{"formula": "Cs3CaCu2F9", "sg": "C2", "xc": "r2SCAN+U", "minimum Cu–F interatomic distance [Å]": 1.87, "minimum Ca–F interatomic distance [Å]": 2.20, "minimum Cs–F interatomic distance [Å]": 2.93}
{"formula": "C16H28N10O10Zn", "sg": "No. 2", "xc": "r2SCAN+rVV10", "minimum O–H interatomic distance [Å]": 0.97, "minimum C–H interatomic distance [Å]": 1.08, "minimum C–O interatomic distance [Å]": 1.25, "minimum N–N interatomic distance [Å]": 1.31, "minimum C–N interatomic distance [Å]": 1.32, "minimum Zn–O interatomic distance [Å]": 2.10}
{"formula": "TiIrCuZn", "sg": "No. 216", "xc": "r²SCAN", "minimum Ir–Zn interatomic distance [Å]": 2.62, "minimum Ti–Cu interatomic distance [Å]": 2.62, "minimum Ti–Ir interatomic distance [Å]": 2.62}
{"formula": "Sc2ZrPt2", "sg": "No. 127", "xc": "r²SCAN", "minimum Sc–Pt interatomic distance [Å]": 2.77, "minimum Zr–Pt interatomic distance [Å]": 2.82}